DFT results

| formula | space group | system | method | remark | result |
|---|---|---|---|---|---|
| orthorhombic GeSbS | Pnna | - | HSE06+SOC | - | intrinsic carrier conc. (T = 900 K) 1.1e+15 per cm³ |
| hexagonal Ba3Sr3Sb2N2 | P63/mmc | Sr-site Mn (Mn_Sr), in the growth that favours it most | r²SCAN+rVV10 with HSE06 band edges | further charges may be stable | defect formation energy at mid-gap 0.90 eV |
| orthorhombic Cr-Fe compound CrFe5 | Cmmm | - | r²SCAN+SOC | - | orbital moment μ_L of Cr for spins parallel to the a axis -0.019 Bohr magnetons; m_L(Cr) with spins along the c direction -0.015 Bohr magnetons |
| monoclinic Ba2ZnFe2F14 (barium zinc iron fluoride) | Pc | - | r²SCAN+U | - | valence band edge splitting ΔE_v between spin channels 0.55 eV; onset of opposite-spin states above the bottom of the conduction band 1.77 eV |
| monoclinic Na2Mn2TiSe6 (sodium manganese titanium selenide) | C2/m | - | r²SCAN+SOC | - | orbital moment μ_L of Mn for spins parallel to [−0.19 0.16 1] 0.024 Bohr magnetons; orbital moment μ_L of Mn for spins parallel to [1 0.35 0.31] 0.020 Bohr magnetons |
| hexagonal LuAl3C3 (lutetium aluminum carbide) | P63/mmc | - | HSE06+SOC | - | S_undoped(300 K) with DOS scattering 353 μV K⁻¹ |
| orthorhombic nickel bismuthide (NiBi) | Cmcm | neutral vacant Bi site (Va_Bi), Bi-rich | DFT (r2SCAN) | ends as Ni on Bi's site beside a vacancy of Ni | defect formation enthalpy ΔH_f 1.08 eV |
| tetragonal V-Pd-Cu compound VPdCu | P4/nmm | - | r²SCAN+SOC | - | magnetic anisotropy constant K 0.066 MJ/m³; magnetocrystalline energy 0.016 meV per magnetic atom |
| MgAu2Al | P4/mmm | - | DFT (r2SCAN) | - | Au-site V_zz -4.52 ×10²¹ V/m²; asymmetry parameter of the electric field gradient at Au 0.08 |
| CsV4S8 | C2 | - | DFT (r2SCAN) | - | theoretical smallest valence-to-conduction band separation at the same k-point 0.22 eV |
| double perovskite Ba2MgWO6 | Fm-3m | N on O's site | r²SCAN with HSE06 band edges | - | (2+/3+) triple donor level above the valence band 0.46 eV; (1+/2+) double donor level above the valence band 1.27 eV |
| AgAuBr2 | C2/m | - | r²SCAN+rVV10 | - | Au-site V_zz -34.6 ×10²¹ V/m²; asymmetry parameter of the electric field gradient at Au 0.22; magnitude of the Au quadrupole coupling constant 458 MHz; highest pure quadrupole resonance frequency of gold 231 MHz |